Calculated properties

According to a collision-limit estimate on PBE0-D3(BJ) with Lindemann falloff, the gas-phase reaction Sc(Me-amd)Cp2 → Sc(CH3NC(CH3)NCH2)Cp2 + H (Me-amd: N,N'-dimethylacetamidinate) (remark: not checked against measurements) has a log10 of the upper limit to the rate constant in s⁻¹ at 300 °C in 100 Pa of N2 of -14.6. According to a collision-limit estimate on ωB97M-V//PBE0-D3(BJ) with Lindemann falloff, the gas-phase reaction CH2CHCHCCH2 → CH2CHCHCCH + H (remark: not checked against measurements) has a log10 of the upper limit to the rate constant in s⁻¹ at 300 °C in 100 Pa of N2 of -15.2. According to a collision-limit estimate on ωB97M(2)//PBE0-D3(BJ) with Lindemann falloff, the gas-phase reaction Al(CH3CH(CH2)CH3)I2 → AlI2 + CH3CH(CH2)CH3 (remark: not checked against measurements) has a log10 of the upper limit to the rate constant in s⁻¹ at 300 °C in 100 Pa of N2 of -10.0. At the a collision-limit estimate on r²SCAN-D4//PBE0-D3(BJ) with Lindemann falloff level, the gas-phase reaction Al(dmap)I2 → AlI2 + dmap (dmap: 1-dimethylamino-2-propoxide) (remark: not checked against measurements) shows a log10 of the upper limit to the rate constant in s⁻¹ at 300 °C in 100 Pa of N2 of -26.7. At the transition-state theory on ωB97M(2)//ωB97M-V with Lindemann falloff level, the gas-phase reaction Co(tmeda)Cl2 → Co(CH3N(CH2)CH2CH2N(CH3)CH3)Cl + HCl (tmeda: tetramethylethylenediamine) (remark: the same calculation in ωB97M-V missed its lab check on main-group rates; the saddle lies below the separated products; a ground state's spin is unsure; a bond opens before this saddle, over an unknown barrier) shows a log10 of the upper limit to the rate constant in s⁻¹ at 300 °C in 100 Pa of N2 of -8.3. At the a collision-limit estimate on r²SCAN-D4//PBE0-D3(BJ) with Lindemann falloff level, the gas-phase reaction Al(CH3CH(CH2)CH3)2(MeCp) → Al(CH3CH(CH2)CH3)(CH3CHCH2)(MeCp) + CH3 (remark: not checked against measurements) shows a log10 of the upper limit to the rate constant in s⁻¹ at 300 °C in 100 Pa of N2 of -7.5. At the a collision-limit estimate on PBE0-D3(BJ) with Lindemann falloff level, the gas-phase reaction PhMe → cyclo[CCHCHCHCHCH] + CH3 (remark: not checked against measurements) shows a log10 of the upper limit to the rate constant in s⁻¹ at 300 °C in 100 Pa of N2 of -20.4. According to a collision-limit estimate on r²SCAN-D4//PBE0-D3(BJ) with Lindemann falloff, the gas-phase reaction CH3C(CH3)NC(CH3)O → CH3C(CH3)NCO + CH3 (remark: not checked against measurements) has a log10 of the upper limit to the rate constant in s⁻¹ at 300 °C in 100 Pa of N2 of -4.8. At the transition-state theory on ωB97M-V with Lindemann falloff level, the gas-phase reaction Si2H6 → SiH4 + SiH2 (remark: this method missed its lab check on main-group rates; the saddle lies below the separated products) shows a log10 of the upper limit to the rate constant in s⁻¹ at 300 °C in 100 Pa of N2 of -3.8. According to a collision-limit estimate on r²SCAN-D4//PBE0-D3(BJ) with Lindemann falloff, the gas-phase reaction WOCl3 → WOCl2 + Cl (remark: not checked against measurements; a ground state's spin is unsure) has a log10 of the upper limit to the rate constant in s⁻¹ at 300 °C in 100 Pa of N2 of -18.2. According to a collision-limit estimate on r²SCAN-D4//PBE0-D3(BJ) with Lindemann falloff, the gas-phase reaction WH2Cp2 → WH2Cp + Cp (remark: not checked against measurements; a ground state's spin is unsure; the products need a change of spin) has a log10 of the upper limit to the rate constant in s⁻¹ at 300 °C in 100 Pa of N2 of -24.0. At the a collision-limit estimate on PBE0-D3(BJ) with Lindemann falloff level, the gas-phase reaction RuCp2 → Ru(cyclo[CCHCHCHCH])Cp + H (remark: not checked against measurements) shows a log10 of the upper limit to the rate constant in s⁻¹ at 300 °C in 100 Pa of N2 of -24.4.